Simulation summary

| formula | space group | case | method | result |
|---|---|---|---|---|
| PtRh$_2$ | P$\bar{3}$m1, #164 | in the PtPd$_2$ lattice | r2SCAN | density of states within about 0.2 eV of the Fermi energy 1.682 states/eV per atom; average Fermi velocity 3.796 10⁵ m/s; polarization-averaged intraband plasma energy 7.915 eV; ħω_p,ab 8.303 eV; ⟨ρλ⟩ (orientational average) 3.934 10⁻¹⁶ Ω m²; ρλ figure of merit for basal-plane transport 3.696 10⁻¹⁶ Ω m² |
| Zn$_3$Al | P$\bar{6}$m2, #187 | - | HSE06 | density of states within about 0.2 eV of the Fermi energy 0.307 states/eV per atom |